Calculated properties

Task: estimate the DFT (PBEsol) result for Pca2₁ ZrO2 with 6.25% Nd on cation sites, compensated by vacancies on 1.56% of O sites ((001) film, 0% biaxial strain, Zr30Nd2O63 SQS cell, homogeneous polarization switching via Pbcm with O crossing the cation planes) (remark: not checked against measurements).
Answer: switching barrier E_b 130.6 meV per formula unit, energy of the switched state relative to the initial state, with the dopant sites unchanged 3.7 meV per formula unit and P_s along c (ΔP/2) 66.2 μC cm⁻²

Task: estimate the r2SCAN meta-GGA result for Pca2₁ Hf0.25Zr0.75O2 with 12.5% La on cation sites, compensated by vacancies on 3.12% of O sites (fully relaxed, one Zr21Hf7La4O62 SQS, lowest unconstrained polarization switching pathway found for 32 f.u.) (remark: not checked against measurements; the polar phase is strongly distorted).
Answer: switching barrier E_b 58.9 meV per formula unit

Task: estimate the r2SCAN meta-GGA result for wurtzite AlN alloyed with Mg and Ti at 16.7% and 16.7% of the cation sites, respectively ((0001) film biaxially strained by 0%, one Al32Mg8Ti8N48 SQS, P reversal in 48 f.u., lowest path found, path unconstrained) (remark: not checked against measurements).
Answer: switching barrier E_b 66.7 meV per formula unit

Task: estimate the r2SCAN meta-GGA result for Hf0.5Zr0.5O2 (polar orthorhombic, No. 29) doped with Ba and W on 6.25% and 6.25% of the cation sites respectively (zero stress, single Hf14Zr14Ba2W2O64 SQS, homogeneous polarization switching via Pbcm, O ions crossing the cation planes) (remark: not checked against measurements).
Answer: switching barrier E_b 129.8 meV per formula unit, energy of the switched state relative to the initial state, with the dopant sites unchanged -1.1 meV per formula unit and P_s along c (ΔP/2) 81.7 μC cm⁻²

Q: What does r²SCAN+rVV10 give for polar orthorhombic (Pca21) Hf0.5Zr0.5O2 with Sr on 3.12% of the cation sites and W on 3.12% of the cation sites (stress-free, one quasi-random Hf15Zr15SrWO64 cell, uniform polarization reversal with the polar and spacer layers swapping roles) (remark: not checked against measurements)?
A: The switching barrier E_b is 47.9 meV per formula unit, the energy of the switched state relative to the initial state, with the dopant sites unchanged is 0.6 meV per formula unit and the P_s along c (ΔP/2) is 52.6 μC cm⁻².

Task: estimate the r²SCAN+rVV10 result for polar orthorhombic (Pca21) ZrO2 with N on 1.56% of the anion sites and Cl on 1.56% of the anion sites (unclamped Zr32O62NCl supercell, homogeneous polarization inversion via centrosymmetric Pbcm, O shifting across the cation planes) (remark: not checked against measurements).
Answer: switching barrier E_b 117.8 meV per formula unit, energy of the switched state relative to the initial state, with the dopant sites unchanged 4.2 meV per formula unit and P_s along c (ΔP/2) 64.3 μC cm⁻²

Task: estimate the r²SCAN+rVV10 result for Pca2₁ ZrO2 with 6.25% In on cation sites, compensated by vacancies on 1.56% of O sites ((111) film with ε_xx = ε_yy = -2% in the film plane, one Zr30In2O63 SQS supercell, all polar units switched together via the tetragonal phase) (remark: not checked against measurements).
Answer: switching barrier E_b 24.9 meV per formula unit, energy of the switched state relative to the initial state, with the dopant sites unchanged 6.1 meV per formula unit, P_s along c (ΔP/2) 52.3 μC cm⁻² and spontaneous polarization along the film normal 31.2 μC cm⁻²

Q: What does r2SCAN meta-GGA give for HfO2 (polar orthorhombic, No. 29) doped with Al and Ta on 6.25% and 6.25% of the cation sites respectively ((001) film, 0% biaxial strain, Hf28Al2Ta2O64 SQS cell, homogeneous polarization switching via Pbcm with O crossing the cation planes) (remark: not checked against measurements)?
A: The switching barrier E_b is 181.0 meV per formula unit, the energy of the switched state relative to the initial state, with the dopant sites unchanged is 2.8 meV per formula unit and the P_s along c (ΔP/2) is 76.0 μC cm⁻².

Q: What does r²SCAN+rVV10 give for wurtzite GaN alloyed with Mg and Ge at 8.33% and 8.33% of the cation sites, respectively (no applied stress, one quasirandom Ga40Mg4Ge4N48 supercell, single-domain homogeneous reversal by way of the h-BN-type structure) (remark: not checked against measurements)?
A: The switching barrier E_b is 434.2 meV per formula unit, the energy of the switched state relative to the initial state, with the dopant sites unchanged is 1.9 meV per formula unit and the P_s along c (ΔP/2) is 133.4 μC cm⁻².

Task: estimate the DFT (PBEsol) result for ZrO2 (polar orthorhombic, No. 29) doped with Ge and Sn on 3.12% and 3.12% of the cation sites respectively (zero stress, single Zr30GeSnO64 SQS, homogeneous polarization switching via Pbcm, O ions crossing the cation planes) (remark: not checked against measurements).
Answer: switching barrier E_b 138.3 meV per formula unit, energy of the switched state relative to the initial state, with the dopant sites unchanged 1.1 meV per formula unit and P_s along c (ΔP/2) 72.0 μC cm⁻²

Task: estimate the DFT (PBEsol) result for Pca2₁ Hf0.25Zr0.75O2 with 6.25% Ga on cation sites, compensated by vacancies on 1.56% of O sites (zero stress, single Zr23Hf7Ga2O63 SQS cell, homogeneous polarization switching with polar and spacer layers interchanged) (remark: not checked against measurements).
Answer: switching barrier E_b 35.3 meV per formula unit, energy of the switched state relative to the initial state, with the dopant sites unchanged 22.0 meV per formula unit and P_s along c (ΔP/2) 45.2 μC cm⁻²

Task: estimate the r²SCAN+rVV10 result for Pca2₁ Hf0.5Zr0.5O2 with 6.25% Ba on cation sites, compensated by vacancies on 3.12% of O sites ((001) film, 0% biaxial strain, Hf15Zr15Ba2O62 SQS cell, homogeneous polarization switching via Pbcm with O crossing the cation planes) (remark: not checked against measurements).
Answer: switching barrier E_b 128.0 meV per formula unit, energy of the switched state relative to the initial state, with the dopant sites unchanged 0.1 meV per formula unit and P_s along c (ΔP/2) 60.0 μC cm⁻²

Q: What does DFT (PBEsol) give for cation-deficient wurtzite Al0.75Sc0.25N with 2.08% of cation sites vacant to compensate Hf on 6.25% of cation sites ((0001) film biaxially strained by -2%, one Al32Sc12Hf3N48 SQS, P reversal in 48 f.u., lowest path found, path unconstrained) (remark: not checked against measurements)?
A: The switching barrier E_b is 67.5 meV per formula unit.

Task: estimate the DFT (PBEsol) result for wurtzite AlN with Ca on 16.7% of the cation sites and Ti on 16.7% of the cation sites ((0001) film at -3% biaxial strain, one quasi-random Al32Ca8Ti8N48 cell, uniform polarization reversal through the layered hexagonal structure) (remark: not checked against measurements).
Answer: switching barrier E_b 512.0 meV per formula unit, energy of the switched state relative to the initial state, with the dopant sites unchanged -5.4 meV per formula unit and P_s along c (ΔP/2) 133.6 μC cm⁻²

Task: estimate the DFT-LDA result for wurtzite AlN with Zn on 8.33% of the cation sites and Hf on 8.33% of the cation sites ((0001) film at +3% biaxial strain, one quasi-random Al40Zn4Hf4N48 cell, lowest unconstrained path found for polarization reversal in 48 formula units) (remark: not checked against measurements).
Answer: switching barrier E_b 66.9 meV per formula unit

Task: estimate the r²SCAN+rVV10 result for Pca2₁ ZrO2 with 6.25% La on cation sites, compensated by vacancies on 1.56% of O sites ((001) film biaxially strained by -3%, one Zr30La2O63 SQS, P reversal in 32 f.u., lowest path found, path unconstrained) (remark: not checked against measurements; the path passes a structure below both polar states).
Answer: switching barrier E_b 22.5 meV per formula unit

Task: estimate the r2SCAN meta-GGA result for Pca2₁ HfO2 with 6.25% Y on cation sites, compensated by vacancies on 1.56% of O sites ((001) film with ε_xx = ε_yy = -3% in the film plane, one Hf30Y2O63 SQS supercell, all polar units switched together via the tetragonal phase) (remark: not checked against measurements).
Answer: switching barrier E_b 70.9 meV per formula unit, energy of the switched state relative to the initial state, with the dopant sites unchanged 22.0 meV per formula unit and P_s along c (ΔP/2) 56.0 μC cm⁻²

Task: estimate the DFT (PBEsol) result for cation-deficient wurtzite Zn0.67Mg0.33O with 2.08% of cation sites vacant to compensate La on 4.17% of cation sites (fully relaxed, one Zn29Mg16La2O48 SQS, lowest unconstrained polarization switching pathway found for 48 f.u.) (remark: not checked against measurements).
Answer: switching barrier E_b 43.2 meV per formula unit

Q: What does HSE06 on r²SCAN+rVV10 geometries give for Pca2₁ HfO2 with 6.25% Gd on cation sites, compensated by vacancies on 1.56% of O sites ((111) film biaxially strained by -1%, one Hf30Gd2O63 SQS, P reversal in 32 f.u., lowest path found, path unconstrained) (remark: not checked against measurements)?
A: The switching barrier E_b is 33.2 meV per formula unit.

Q: What does HSE06 on r²SCAN+rVV10 geometries give for Hf0.5Zr0.5O2 (polar orthorhombic, No. 29) doped with Y and Ta on 6.25% and 6.25% of the cation sites respectively ((001) layer under equibiaxial strain of +2%, one Hf14Zr14Y2Ta2O64 special quasi-random cell, domain-wall-free switching with interchange of spacer and polar sublayers) (remark: not checked against measurements; the path passes a structure below both polar states; may be too low, as this method's own top may lie elsewhere)?
A: The switching barrier E_b is 2.6 meV per formula unit.

Q: What does DFT (PBEsol) give for Hf0.5Zr0.5O2 (polar orthorhombic, No. 29) doped with Ca and W on 3.12% and 3.12% of the cation sites respectively (fully relaxed, one Hf15Zr15CaWO64 SQS, lowest unconstrained polarization switching pathway found for 32 f.u.) (remark: not checked against measurements)?
A: The switching barrier E_b is 34.5 meV per formula unit.

Task: estimate the r2SCAN meta-GGA result for polar orthorhombic (Pca21) Hf0.5Zr0.5O2 with Ce on 12.5% of the cation sites ((001) film at -2% biaxial strain, one quasi-random Hf14Zr14Ce4O64 cell, uniform polarization reversal with oxygen crossing the cation planes, through Pbcm) (remark: not checked against measurements).
Answer: switching barrier E_b 142.5 meV per formula unit, energy of the switched state relative to the initial state, with the dopant sites unchanged 0.0 meV per formula unit and P_s along c (ΔP/2) 71.3 μC cm⁻²

Q: What does DFT (PBEsol) give for wurtzite GaN alloyed with Ca and Sn at 8.33% and 8.33% of the cation sites, respectively (no applied stress, one quasirandom Ga40Ca4Sn4N48 supercell, single-domain homogeneous reversal by way of the h-BN-type structure) (remark: not checked against measurements)?
A: The switching barrier E_b is 367.6 meV per formula unit, the energy of the switched state relative to the initial state, with the dopant sites unchanged is 5.9 meV per formula unit and the P_s along c (ΔP/2) is 126.0 μC cm⁻².

Task: estimate the DFT-LDA result for HfO2 (polar orthorhombic, No. 29) doped with Ca and Nb on 3.12% and 6.25% of the cation sites respectively (fully relaxed, one Hf29Nb2CaO64 SQS, lowest unconstrained polarization switching pathway found for 32 f.u.) (remark: not checked against measurements).
Answer: switching barrier E_b 55.4 meV per formula unit

Q: What does HSE06 on r²SCAN+rVV10 geometries give for wurtzite AlN alloyed with Sr and Sn at 25% and 25% of the cation sites, respectively (no applied stress, one quasirandom Al24Sr12Sn12N48 supercell, single-domain homogeneous reversal by way of the h-BN-type structure) (remark: not checked against measurements)?
A: The switching barrier E_b is 284.4 meV per formula unit.

Task: estimate the HSE06 on r²SCAN+rVV10 geometries result for HfO2 (polar orthorhombic, No. 29) doped with Y and Nb on 6.25% and 6.25% of the cation sites respectively ((001) film, +2% biaxial strain, Hf28Y2Nb2O64 SQS cell, homogeneous polarization switching via Pbcm with O crossing the cation planes) (remark: not checked against measurements).
Answer: switching barrier E_b 200.7 meV per formula unit

Task: estimate the DFT (PBEsol) result for ZrO2 (polar orthorhombic, No. 29) doped with Si and Ce on 3.12% and 3.12% of the cation sites respectively (zero stress, single Zr30SiCeO64 SQS cell, homogeneous polarization switching with polar and spacer layers interchanged) (remark: not checked against measurements).
Answer: switching barrier E_b 20.6 meV per formula unit, energy of the switched state relative to the initial state, with the dopant sites unchanged 1.4 meV per formula unit and P_s along c (ΔP/2) 47.4 μC cm⁻²

Q: What does r2SCAN meta-GGA give for wurtzite ZnO alloyed with Li and Sc at 16.7% and 16.7% of the cation sites, respectively (no applied stress, one quasirandom Zn32Li8Sc8O48 supercell, single-domain homogeneous reversal by way of the h-BN-type structure) (remark: not checked against measurements)?
A: The switching barrier E_b is 28.5 meV per formula unit, the energy of the switched state relative to the initial state, with the dopant sites unchanged is 3.3 meV per formula unit and the P_s along c (ΔP/2) is 67.0 μC cm⁻².

Task: estimate the DFT-LDA result for Hf0.5Zr0.5O2 (polar orthorhombic, No. 29) doped with Al and W on 12.5% and 6.25% of the cation sites respectively (zero stress, single Hf13Zr13Al4W2O64 SQS, homogeneous polarization switching via Pbcm, O ions crossing the cation planes) (remark: not checked against measurements).
Answer: switching barrier E_b 141.1 meV per formula unit, energy of the switched state relative to the initial state, with the dopant sites unchanged -0.7 meV per formula unit and P_s along c (ΔP/2) 77.3 μC cm⁻²

Q: What does r2SCAN meta-GGA give for polar orthorhombic (Pca21) ZrO2 with Y on 12.5% of the cation sites and W on 6.25% of the cation sites (stress-free, one quasi-random Zr26Y4W2O64 cell, uniform polarization reversal with oxygen crossing the cation planes, through Pbcm) (remark: not checked against measurements)?
A: The switching barrier E_b is 163.9 meV per formula unit, the energy of the switched state relative to the initial state, with the dopant sites unchanged is 1.4 meV per formula unit and the P_s along c (ΔP/2) is 73.3 μC cm⁻².

Q: What does r2SCAN meta-GGA give for cation-deficient wurtzite Zn0.67Mg0.33O with 4.17% of cation sites vacant to compensate Sc on 8.33% of cation sites (fully relaxed, one Zn26Mg16Sc4O48 SQS, lowest unconstrained polarization switching pathway found for 48 f.u.) (remark: not checked against measurements; its saddle is one of uniform reversal)?
A: The switching barrier E_b is 16.1 meV per formula unit.

Task: estimate the r2SCAN meta-GGA result for ZrO2 (polar orthorhombic, No. 29) doped with La and Ta on 6.25% and 6.25% of the cation sites respectively ((001) film with ε_xx = ε_yy = -2% in the film plane, one Zr28La2Ta2O64 SQS supercell, all polar units switched together via the tetragonal phase) (remark: not checked against measurements).
Answer: switching barrier E_b 29.0 meV per formula unit, energy of the switched state relative to the initial state, with the dopant sites unchanged -7.1 meV per formula unit and P_s along c (ΔP/2) 55.5 μC cm⁻²